First-principles data

When Ag substituting for Pd in Hf2PdCu2 (P4/mbm) (1 in 6) is calculated with HSE06, the substitution energy is 1.27 eV.
We ran MACE-MPA-0 (machine-learned potential) on Pd3Ni5 (Cmmm) and found that its energy of formation is 0.04 eV/atom.
We ran PBEsol on a neutral missing Fe atom in MgFe₂ (Fd-3m, No. 227) (Mg-rich case, periodic cell with 24 atoms) and found that its defect formation energy is 1.77 eV.
We ran LDA on the (100) Cs₂Tl₃Cl₅ surface (C2/m, No. 12) (6.7 Å thick film) and found that its electron affinity is 2.35 eV.